Simulation summary

When interstitial Si near the interface of SiO2 on Si(001) (model 3) (0.2 Å into the amorphous SiO2 from interface 1, bonded to 2 O + 2 Si at charge +2, bonded to 1 O + 2 Si at charge 0) is calculated with TASK (remark: one site in one model; one charge is only metastable; the defect moves or rebonds away from this site; its depth differs with its charge; the same calculation in HSE06 missed its lab check), the (+2/+1) charge transition level above the Si VBM is -1.17 eV and the (+1/0) charge transition level above the Si VBM is -0.01 eV.